First-principles data

Pd2Sr2Ba in Cmc21, (100) facet, thickness t = 4.5 Å; GGA-PBEsol; work function Φ: 2.14 eV
InAl3Fe6Si6 in P1; SevenNet-0 (machine-learned potential); GH: 42.54 GPa; Young's modulus (Voigt–Reuss–Hill average): 116.7 GPa; highest Gamma-point phonon wavenumber of the calculated cell: 466.5 cm^-1; energy relative to the composition-weighted average of Fe3Al2Si3 and Fe3In2Si3 in their P-1 forms: -3.202 meV/atom; Voigt-Reuss-Hill Poisson ratio ν_VRH: 0.372; polycrystalline longitudinal sound velocity: 6.023 km/s
AlIrBaO6 in P312, neutral Ba self-interstitial (Ba_i), 54 atoms/cell; B3LYP; total spin magnetic moment of the cell: 10 μ_B; maximum atom-resolved spin moment: 0.690 μ_B
In3Al3B2N8 in Cmm2, neutral N vacancy (site 4 of 4), 32-atom cell, from the pure elements; r²SCAN; ΔEf: 1.69 eV
neptunium diarsenide in P4/nmm, neutral Np self-interstitial (Np_i), 24 atoms/cell; HSE (remark: doubtful); total spin magnetic moment of the cell: 26.73 μ_B
YbPdBi in F-43m, (110) surface, 4.7 Å film; BLYP; density of states within about 0.2 eV of the Fermi energy: 0.988 states/eV per atom
Mo3Nb2Ta in Cmmm, (010) facet, thickness t = 6.9 Å; GGA-PBEsol; density of states within about 0.2 eV of the Fermi energy: 1.035 states/eV per atom
Zr4C2SbS in P-6m2; AM05; density of states within about 0.4 eV of the Fermi energy: 0.389 states/eV per atom
cubic stannic oxide in Pa-3; optB88-vdW; computed widest gap in the density of states around EF: 0.224 eV; computed E_LUMO − E_HOMO: 0.224 eV [measured: SnO2 (rutile, P42/mnm): band gap 3.7 eV (0 K)]
Co9WTa2, (0001)-oriented slab, thickness ≈ 12 Å, indexed as {111} in the underlying cubic cell, Ir substituted for the outermost Co; HSE; work function Φ: 5.27 eV
NiCo4Fe5 in P4/m, (101) facet, thickness t = 10.3 Å; r²SCAN; work function Φ: 4.10 eV
LiBaBO3 in P21/c, Pb substituting for Li, 1 in 4; HSE; unit-cell parameter a: 7.619 Å; unit-cell parameter b: 7.086 Å; unit-cell parameter c: 8.227 Å; per-atom volume change ΔV/V0: 16.00 %
CaMg2Au2 in P4/mmm, neutral Mg-on-Au antisite, 30-atom cell, from the pure elements; r²SCAN; ΔEf: 1.52 eV
MgZrPdZn in F-43m, (110) surface, 13.7 Å film; HSE; computed Eg: 0.00 eV
LiCNS in Pnma, neutral missing S atom (v_S), 32-atom cell, chemical potentials of the pure elements; MACE-MPA-0 (machine-learned potential) (remark: doubtful: it relaxed to a cell whose proportions differ from the given one's by over 8%); ΔEf: 1.31 eV
InCuRhNb in F-43m, (110) facet, thickness t = 11.1 Å; BLYP; work function Φ: 3.80 eV